Calculated properties

BiIn₄P₂Sb (space group R3m) was studied in MACE-MPA-0 (machine-learned potential), where its elastic stiffness coefficient c44 equals 12.83 GPa, its ν (Hill average) equals 0.359, its v_L (polycrystal) equals 3.400 km/s, its v_t (polycrystal) equals 1.596 km/s and its Debye characteristic temperature from elastic data equals 168.6 K.
Within revPBE, fcc gold (-0.8% biaxial strain in the (001) plane) is found to have a density of states within about 0.2 eV of the Fermi energy of 0.285 states/eV per atom, a Fermi velocity averaged over the Fermi surface of 13.63 10⁵ m/s, a strain-induced change in total energy of 0.308 meV/atom and a ⟨σ_∥⟩ (tension positive) of -0.567 GPa.
Within PBE+D3(BJ), ordered W₀.₅Mo₀.₅S₂ (space group R3m) (+3% uniaxial strain along [1-100], other dimensions held) is found to have a CBM effective mass of 0.64 mₑ.
CoCr₄CuO₈ (space group F-43m) was studied in RPBE (remark: not the ground state), where its magnetization M equals 1.00 μB/atom.